Task: estimate the harmonic transition-state theory on optB88-vdW//rev-vdW-DF2 result for the reaction Ru(Me-amd)2* + O* → Ru(Me-amd)* + CH3NC(CH3)(O)NCH3* on Ru(0001) (Me-amd: N,N'-dimethylacetamidinate) (remark: the same calculation in rev-vdW-DF2 missed its lab check on barriers; the saddle is only one stage's, and another may be higher; the barrier may be too low, as DFT didn't follow the whole path; DFT didn't follow the whole path).
Answer: log10 of the forward rate constant in site⁻¹ s⁻¹ at 200 °C and unit coverages -9.6, log10 of the forward rate constant in site⁻¹ s⁻¹ at 300 °C and unit coverages -5.4, log10 of the forward rate constant in site⁻¹ s⁻¹ at 400 °C and unit coverages -2.4 and base-10 logarithm of the per-site reverse rate constant in s⁻¹ at 300 °C and unit coverages 5.6